Simulation summary

CsSc$_3$Cu$_2$Te$_6$ (space group C2/m, No. 12), neutral $\mathrm{V_{Cu}}$, relative to the pure elements, supercell of 36 atoms | r2SCAN | ΔE$_f$: 0.35 eV